First-principles data

Hf5Zn3(110) slab (space group P4/mmm), 11.3 Å film / WC / mean density of states in a window of roughly ±0.2 eV centred on E_F 0.950 states/eV per atom
Sr2Au(001) slab (space group Pnnm), 4.5 Å film / MS-PBEl / mean density of states in a window of roughly ±0.2 eV centred on E_F 0.867 states/eV per atom